formula	symmetry	system	observed	method	remark	result
Sc3InAl2N6	Pm	Pb substituting for Sc (site 2 of 3), 1 in 12	-	AM05	doubtful	net spin moment of the cell 0.464 μB; largest spin moment on one atom 0.103 μB
S8SnTi2Zr	P3m1, no. 156	neutral vacancy on the Ti sublattice (V_Ti) (site 2 of 2), 36-atom host supercell	-	rVV10	-	calculated widest gap near the Fermi level 0.458 eV; calculated gap between filled and empty levels 0.458 eV
RbScS2	R-3m	(11-20) surface, 7.6 Å film	-	DFT (LDA)	-	electron affinity 2.76 eV
Al3Hf2Ir	P6_3/mmc, no. 194	-	-	DFT (LDA)	-	density of states within about 0.4 eV of the Fermi level 0.828 states/eV per atom
GeWZr(001) surface	Pnma, no. 62	12.4 Å thick film	-	r2SCAN+SOC	doubtful: it includes the strain energy of another functional's geometry	surface energy 2.34 J/m2
ScRhNi4	F-43m	Cu substituting for Ni, 1 in 16	-	HSE03	doubtful: the cells may be in different spin or electronic states, so their differences needn't come from the stated change	density of states within about 0.4 eV of the Fermi level 0.479 states/eV per atom; spin polarisation near the Fermi level -48.31 %; net spin moment of the cell 11.92 μB; largest spin moment on one atom 0.885 μB
hexagonal pentaniobium trisilicide	-	Bi atom occupying a Si lattice site (Bi_Si), 16.7% Bi doping	-	DFT-HSE06	doubtful: the average over energy may be far from the value at the Fermi level itself, and can even change the other way	density of states within about 0.4 eV of the Fermi level 0.426 states/eV per atom
Ca3IrSn3(110) surface	C2/m, no. 12	8.4 Å thick film	-	PET-MAD-S 1.6 (machine-learned potential)	-	surface energy 0.91 J/m2
orthorhombic barium silicide	-	-	band gap 1.3 eV (orthorhombic BaSi2 type, 300 K, indirect)	r2SCAN-L	-	calculated widest gap near the Fermi level 0.968 eV; calculated gap between filled and empty levels 0.968 eV
KTaO3	R-3	(11-20) surface, 8.1 Å film	-	TM	doubtful: it includes the strain energy of another functional's geometry	surface energy 0.67 J/m2
SrCaMgAsSb	Cmc21	(100) surface, 9.0 Å film	-	vdW-DF3-opt2	doubtful: it includes the strain energy of another functional's geometry	surface energy 0.93 J/m2
Sc3AlO6	C2/m	neutral Al-on-Sc antisite (6-fold site), 40-atom cell, from the pure elements	-	DFT-PBEsol	-	defect formation energy 1.23 eV